Computed values

crystal & case & functional & remark & no. of mobile electrons per dopant atom \\
\hline
P-substituted Si3Ge (P-4m2 host, 0.694% P occupancy of the Si sites, 2.5×10²⁰ dopants per cm³) & ordered alloy, periodic array of neutral dopants, site beside 4 Si, at the undoped r2SCAN lattice, site symmetry -42m, no spin-orbit coupling & r2SCAN & not checked against measurements; another form is close in energy, and other methods may prefer it & 1 \\